Computed values

Task: estimate the HSE06 with charge correction, and PBE+U band edges corrected to HSE06 result for the Ca impurity in Al17Ga19N36.
Answer: level above the valence edge 1.025 eV

Task: estimate the r2SCAN result for cubic perovskite BaPaO3.
Answer: volume 18.1 Å³ per atom

Q: What does r2SCAN give for MoSi2-type Hf2Cu (I4/mmm)?
A: The density is 12.56 g/cm³, the energy above competing phases is -41 meV/atom, the cohesive energy is 5.69 eV/atom and the states at Fermi level is 0.47 per eV per atom.

Task: estimate the PBE result for the W Σ5(310) GB with B.
Answer: boundary energy 0.092 J/m², segregation energy of the least bound solute -4.19 eV and boundary expansion 0.409 Å

Q: What does r2SCAN+rVV10 give for Th3SbO5 (P4/nmm)?
A: The calculated band gap is 0.00 eV.

Q: What does r2SCAN+rVV10 give for a (102)-oriented RaCuN surface (P4/mmm)?
A: The surface energy is 0.65 J/m².

Q: What does r2SCAN+rVV10 give for CdI2-type manganese diiodide?
A: The largest atomic moment is 4.54 μB, the magnetisation is 0.00 T and the lead of parallel spins over the best other order is -4 meV per magnetic atom.
Experimentally, it has an ordered moment of 4.6 μB (hexagonal, for Mn, neutron diffraction).

Q: What does r2SCAN+rVV10, against HSE06's band edges give for interstitial H (H_i) in NaCaSb (F-43m)?
A: The defect's donor level, below the conduction-band bottom is 1.04 eV, the interstitial hydrogen's acceptor level above the valence-band top is 1.16 eV and the defect's deepest level, from the nearer band edge is 1.04 eV.

Q: What does r2SCAN give for TlVO2(TeO3) (Pna21)?
A: The volume is 15.6 Å³ per atom.

Q: What does r2SCAN energies of spin-polarised determinants give for diamond NV⁻ (back-site Si) at strain ε = (+1, −2, −0.5)%?
A: The zero-spin state above the triplet is 0.20 eV.

Task: estimate the r2SCAN result for Sc2Mg2Hf3Al13 (P4mm).
Answer: formation energy -0.40 eV per atom

Q: What does PBE give for a (010)-oriented HoSbTe surface (Cmcm)?
A: The surface energy is 0.01 J/m².